DFT results

Calculations on Ba2TbInSe5 [Cmc21] with r²SCAN+rVV10 shifted to the HSE06 gap (remark: 4f levels left out) yield a calculated blueshift of the absorption onset from the bandgap of 0.14 eV, a threshold energy for direct absorption of 10 per micrometer of 3.40 eV, a direct optical absorption coefficient α at λ = 589 nm of 0.51 per μm and a photovoltaic efficiency limit of a 0.5 μm film from direct optical transitions of 18.3 %.
Calculations on CsRbSr2Bi2 [P4mm] with r²SCAN+rVV10 shifted to the HSE06 gap yield a calculated blueshift of the absorption onset from the bandgap of 0.43 eV, a threshold energy for direct absorption of 10 per micrometer of 2.18 eV, a direct optical absorption coefficient α at λ = 589 nm of 7.5 per μm and a photovoltaic efficiency limit of a 0.5 μm film from direct optical transitions of 20.1 %.
With r²SCAN shifted to the HSE06 gap, we obtain for Ir3SnBa2O12 [C2] a calculated blueshift of the absorption onset from the bandgap of 0.01 eV, a threshold energy for direct absorption of 10 per micrometer of 1.14 eV, a direct optical absorption coefficient α at λ = 589 nm of 47 per μm and a photovoltaic efficiency limit of a 0.5 μm film from direct optical transitions of 32.9 %.
With r²SCAN+rVV10 shifted to the HSE06 gap, we obtain for BaAs2Se4 [Cc] a calculated blueshift of the absorption onset from the bandgap of 0.18 eV, a threshold energy for direct absorption of 10 per micrometer of 2.23 eV, a direct optical absorption coefficient α at λ = 589 nm of 2.8 per μm and a photovoltaic efficiency limit of a 0.5 μm film from direct optical transitions of 19.4 %.